{"compound": "Cl on O's site in amorphous InGaZnO4 of low density (5.24 g/cm³)", "system": "Fermi level at the conduction band minimum, against ½Cl2 and ½O2", "method": "HSE06 (relaxed in HSE06)", "remark": "a learned potential made the glass; not checked against measurements; some of its traps are shallow in r2SCAN, and may ionise in a larger cell", "root-mean-square deviation of the formation energy from its site average, charge -1 [eV]": 0.48}